DFT results

Crystal  Space group  Case  Theory  Energy relative to the unstrained cell [meV/atom]  Mean in-plane stress, positive in tension [GPa]
trigonal Al$_2$NP  P3m1, #156  ε$_{biax}$ = +2% in the (0001) plane  LDA  8.485  4.512